Simulation summary

* 2H-WS2 (P63/mmc) with As on 2.08% of the S sites (7.7×10²⁰ cm⁻³), bulk layered crystal, periodic array of neutral dopants, at the undoped r2SCAN+rVV10 lattice, no spin-orbit coupling: r2SCAN on r2SCAN+rVV10 geometries (remark: the same calculation in HSE06 missed its lab check) rigid-band m*_opt of the dopant-free host at matched hole concentration 0.791 m_e, unscreened plasma frequency ħω_p (rigid-band model of the undoped host, same hole density) 1.16 eV
* 2H-stacked WSe₂ (P63/mmc) in which vanadium substitutes for 2% of the tungsten atoms (impurity density 3.2×10²⁰ cm⁻³), layered bulk, neutral dopants in a periodic supercell, undoped r2SCAN+rVV10 lattice parameters, without SOC: LAK on r2SCAN+rVV10 geometries (remark: the same calculation in HSE06 missed its lab check; the sampled k-points may miss some valleys) optical mass m_opt with the acceptors replaced by host atoms and jellium at the same hole count 0.828 m_e, unscreened plasma energy of the pristine host with as many holes and a uniform compensating background charge 0.733 eV
* SiGe (F-43m) with Sb on 0.926% of the Si sites (2.2×10²⁰ cm⁻³), ordered alloy, periodic array of neutral dopants, at the undoped r2SCAN lattice, no spin-orbit coupling: LAK on r2SCAN geometries (remark: the same calculation in HSE06 missed its lab check) optical mass for the same number of electrons added to the frozen bands of the undoped host 0.319 m_e, ħω_p (unscreened, undoped host in the RBA, equal electron density) 0.968 eV
* Si3Ge (P-4m2) with Ga on 12.5% of the Ge sites (1.5×10²¹ cm⁻³), ordered alloy, periodic array of neutral dopants, at the undoped r2SCAN lattice, no spin-orbit coupling: DFT-r2SCAN (remark: the same calculation in HSE06 missed its lab check) rigid-band m*_opt of the dopant-free host at matched hole concentration 0.373 m_e, unscreened plasma frequency ħω_p (rigid-band model of the undoped host, same hole density) 2.36 eV
* 2H-stacked WSe₂ (P63/mmc) in which tantalum substitutes for 2% of the tungsten atoms (impurity density 3.2×10²⁰ cm⁻³), layered bulk, neutral dopants in a periodic supercell, undoped r2SCAN+rVV10 lattice parameters, without SOC: TASK on r2SCAN+rVV10 geometries (remark: the same calculation in HSE06 missed its lab check) rigid-band m*_opt of the dopant-free host at matched hole concentration 0.819 m_e, unscreened plasma frequency ħω_p (rigid-band model of the undoped host, same hole density) 0.737 eV
* B-doped diamond (Fd-3m) with [B] = 2.8×10²¹ cm⁻³ (1.56 at.% on C sites), neutral dopants in a periodic supercell, undoped r2SCAN lattice parameters, without SOC: TASK on r2SCAN geometries (remark: the same calculation in HSE06 missed its lab check) rigid-band m*_opt of the dopant-free host at matched hole concentration 0.465 m_e, unscreened plasma frequency ħω_p (rigid-band model of the undoped host, same hole density) 2.87 eV
* P-4m2 phase of Si₃Ge with indium substituted for 1.04% of its silicon atoms (3.8×10²⁰ dopants per cm³), ordered alloy, periodic array of neutral dopants, site beside 2 Si and 2 Ge, at the undoped r2SCAN lattice, site symmetry mm2, no spin-orbit coupling: TASK on r2SCAN geometries (remark: the same calculation in HSE06 missed its lab check; another form is close in energy, and other methods may prefer it) rigid-band m*_opt of the dopant-free host at matched hole concentration 0.295 m_e, unscreened plasma frequency ħω_p (rigid-band model of the undoped host, same hole density) 1.33 eV
* In-substituted SiGe (F-43m, 3.7% In occupancy on the Ge site, 8.7×10²⁰ cm⁻³), ordered alloy phase, periodic dopants in the neutral charge state, undoped r2SCAN lattice vectors, spin-orbit effects omitted: LAK on r2SCAN geometries (remark: the same calculation in HSE06 missed its lab check) rigid-band m*_opt of the dopant-free host at matched hole concentration 0.342 m_e, unscreened plasma frequency ħω_p (rigid-band model of the undoped host, same hole density) 1.87 eV